Calculated properties

We ran HSE06 on LiSc4Ir2 in R-3m and found that its density of states within about 0.2 eV of the Fermi energy is 0.701 states/eV per atom.